Computed values

3R-molybdenum disulfide (R3m), B in an interstitial position (B_i)
functional: r2SCAN+rVV10
remark: the spin is unsure; a lower state may be missing
on-site magnetic moment of B in the -2 charge state, integrated over the PAW sphere: 0.00 μ_B